DFT results

compound & symmetry & system & method & remark & oxygen-17 quadrupole coupling constant (QCC) [MHz] & EFG asymmetry parameter η \\
\hline
monoclinic hafnia & No. 14 & scandium–lithium complex (Sc_{Hf}–Li_{i}), charge +1, spin 1/2, about C1 symmetry, nucleus: O with 3 Hf at 2.03 to 2.18 Å, 2.79 Å from the atom with the most spin & HSE06 & the sign means little, as η is near 1 & 1.29 & 1 \\